Computed values

At the DFT-r2SCAN level, AlZn3Zr4 (P4/mmm) shows an atomic volume of 18.5 Å3/atom.

According to r²SCAN+U, Fr2CuCr4O14·2H2O (P-1) has an atomic volume of 15.1 Å3/atom.

According to r²SCAN+rVV10, PdGe3Te4 (Imm2) has an atomic volume of 24.4 Å3/atom.

According to r²SCAN+rVV10, PuPbNa2Te4 (P2/m) has an atomic volume of 32.5 Å3/atom.

According to DFT-r2SCAN, Na2TlAlF6 (R3) has an atomic volume of 14.3 Å3/atom.

According to r²SCAN+U, VMg14SrO16 (Pmmm) has an atomic volume of 10.0 Å3/atom.

At the r²SCAN+rVV10 level, SnSiP (Cmcm) shows an atomic volume of 22.7 Å3/atom.

At the DFT-r2SCAN level, SnCoLa2Ca (P4/mmm) shows an atomic volume of 28.7 Å3/atom.